Simulation summary

When MnFeSiO₄ (Pnma) is calculated with r2SCAN+U, the electron DOS mass m_de is 0.46 m₀, the electron effective density of states (Nc) at room temperature is 7.9e+18 cm⁻³, the separation between the lowest conduction band and the next one of the same spin is 0.76 eV, the effective mass (holes) is 13 m₀, the m_h* (DOS) is 7.5 m₀ and the effective DOS N_v (T = 300 K) is 5.2e+20 cm⁻³.
We ran r2SCAN+U on CuMnIrO₆ (C2/c) and found that its electron DOS mass m_de is 3.3 m₀, its electron effective density of states (Nc) at room temperature is 1.5e+20 cm⁻³, its separation between the lowest conduction band and the next one of the same spin is 0.05 eV, its effective mass (holes) is 2.7 m₀, its m_h* (DOS) is 5.4 m₀ and its effective DOS N_v (T = 300 K) is 3.1e+20 cm⁻³.
We ran r2SCAN on germanium dioxide (C2/c) and found that its electron DOS mass m_de is 0.50 m₀, its electron effective density of states (Nc) at room temperature is 8.9e+18 cm⁻³, its spacing of the two lowest CBs is 3.09 eV, its effective mass (holes) is 7.2 m₀, its m_h* (DOS) is 13 m₀ and its effective DOS N_v (T = 300 K) is 1.2e+21 cm⁻³.
When K3MoO3(PO4) (C2/m) is calculated with r2SCAN, the electron DOS mass m_de is 8.4 m₀, the electron effective density of states (Nc) at room temperature is 6.1e+20 cm⁻³, the spacing of the two lowest CBs is 0.01 eV, the effective mass (holes) is 28 m₀, the m_h* (DOS) is 15 m₀ and the effective DOS N_v (T = 300 K) is 1.5e+21 cm⁻³.
We ran r2SCAN+rVV10 on SrCaAgSb (F-43m) and found that its electron DOS mass m_de is 1.5 m₀, its electron effective density of states (Nc) at room temperature is 4.4e+19 cm⁻³, its spacing of the two lowest CBs is 0.53 eV, its effective mass (holes) is 0.093 m₀, its m_h* (DOS) is 0.44 m₀ and its effective DOS N_v (T = 300 K) is 7.2e+18 cm⁻³.
When Rb₃NaPu₂O₉ (P3̄m1) is calculated with r2SCAN, the electron DOS mass m_de is 7.8 m₀, the electron effective density of states (Nc) at room temperature is 5.5e+20 cm⁻³, the separation between the lowest conduction band and the next one of the same spin is 0.00 eV, the effective mass (holes) is 3.8 m₀, the m_h* (DOS) is 8.7 m₀ and the effective DOS N_v (T = 300 K) is 6.4e+20 cm⁻³.
When C₃H₉In (R3̄) is calculated with r2SCAN+rVV10, the electron DOS mass m_de is 0.73 m₀, the electron effective density of states (Nc) at room temperature is 1.6e+19 cm⁻³, the spacing of the two lowest CBs is 0.65 eV, the effective mass (holes) is 8.3 m₀, the m_h* (DOS) is 13 m₀ and the effective DOS N_v (T = 300 K) is 1.2e+21 cm⁻³.
We ran r2SCAN+rVV10 on LiAg₃Br₄ (I4̄2m) and found that its electron DOS mass m_de is 0.30 m₀, its electron effective density of states (Nc) at room temperature is 4.2e+18 cm⁻³, its spacing of the two lowest CBs is 2.57 eV, its effective mass (holes) is 1.6 m₀, its m_h* (DOS) is 3.5 m₀ and its effective DOS N_v (T = 300 K) is 1.7e+20 cm⁻³.
We ran r2SCAN+rVV10 on NaAg2LaCl6 (R-3) and found that its electron DOS mass m_de is 2.5 m₀, its electron effective density of states (Nc) at room temperature is 1e+20 cm⁻³, its spacing of the two lowest CBs is 0.02 eV, its effective mass (holes) is 12 m₀, its m_h* (DOS) is 25 m₀ and its effective DOS N_v (T = 300 K) is 3.2e+21 cm⁻³.
We ran r2SCAN+rVV10 on Tl₂Pu₂HfSe₆ (C2/m) and found that its electron DOS mass m_de is 5.2 m₀, its electron effective density of states (Nc) at room temperature is 3e+20 cm⁻³, its separation between the lowest conduction band and the next one of the same spin is 0.00 eV, its energy separation to the opposite-spin conduction band minimum is 0.71 eV, its effective mass (holes) is 0.66 m₀ and its m_h* (DOS) is 0.82 m₀.
When LiMn₃Ti₂O₁₀ (P1) is calculated with r2SCAN+U, the electron DOS mass m_de is 13 m₀, the electron effective density of states (Nc) at room temperature is 1.2e+21 cm⁻³, the separation between the lowest conduction band and the next one of the same spin is 0.02 eV, the effective mass (holes) is 4.7 m₀, the m_h* (DOS) is 6.9 m₀ and the effective DOS N_v (T = 300 K) is 4.5e+20 cm⁻³.
When sodium germanide (C2/c) is calculated with r2SCAN, the electron DOS mass m_de is 0.31 m₀, the electron effective density of states (Nc) at room temperature is 4.2e+18 cm⁻³, the spacing of the two lowest CBs is 0.16 eV, the effective mass (holes) is 0.74 m₀, the m_h* (DOS) is 2.9 m₀ and the effective DOS N_v (T = 300 K) is 1.3e+20 cm⁻³.